Computed values

Sr2MgCl6 [C2/m] | r²SCAN+D3(BJ) | CBM effective mass 0.50 mₑ
CaPb2Te3 [Immm] | BLYP | CBM effective mass 0.17 mₑ